DFT results

When the AgSnF5 (201) surface in C2/c, No. 15 is calculated with DFT (r2SCAN) (remark: perhaps lowered by a distortion), the E_surf is 0.32 J/m^2.

We ran hybrid DFT (HSE06) on NaGaGeO4 in I-4 and found that its calculated minimum direct band gap is 5.36 eV and its calculated band gap including spin-orbit coupling is 5.29 eV.

We ran r2SCAN+rVV10 on RbCuTiO3 in Cmcm, No. 63 and found that its atomic volume is 17.0 A^3/atom.

When PtSeS in P3m1, No. 156 is calculated with hybrid DFT (HSE06), the calculated minimum direct band gap is 1.17 eV and the calculated band gap including spin-orbit coupling is 0.59 eV.

We ran DFT (PBEsol) on Sc2Co3Ga in P63/mmc and found that its shear modulus is 65 GPa and its Young modulus is 170 GPa.

We ran DFT (r2SCAN) on Sc2Rh3Ga9 in C2/c, No. 15 and found that its ΔH_f is -0.70 eV per atom.

We ran hybrid DFT (HSE06) on CuAu-ordered GaAlAs2 in P-4m2, No. 115 and found that its calculated bandgap is 1.82 eV.

When Ni2Cu3Zn4Sn in R3m, No. 160 is calculated with hybrid DFT (HSE06), the atomic volume is 13.3 A^3/atom.